Computed values

| Compound | Symmetry | Case | Functional | Remark | Surface energy [J/m²] |
|---|---|---|---|---|---|
| monoclinic Ag2Au2In | C2/c | (010) facet | DFT (r2SCAN) | - | 0.79 |
| orthorhombic Sc2Ni2Sn | Cmmm | (130) facet, no spin | DFT (r2SCAN) | - | 1.49 |
| L12 scandium trialuminide | Pm-3m | (111) facet | DFT (r2SCAN) | - | 1.35 |
| rhombohedral Fe3Sn2 | R-3m | (02-21) facet | DFT-PBEsol | - | 1.51 |
| LaCuNb2O7 | P4/mmm | (100) surface | DFT (r2SCAN) | - | 0.80 |
| orthorhombic Sr2La2O5 | Cmce | (110) facet | DFT (r2SCAN) | - | 0.92 |
| BeAl2SiN4 | Pmn21 | (230) surface | DFT (r2SCAN) | - | 2.33 |
| orthorhombic Sr2Al3Si | Pmm2 | (011) facet | DFT (r2SCAN) | perhaps lowered by a distortion | 1.01 |